DFT results

crystal & symmetry & method & formation energy [eV per atom] \\
\hline
Sr3CaZn2 & P4mm & GGA-PBEsol & -0.1 \\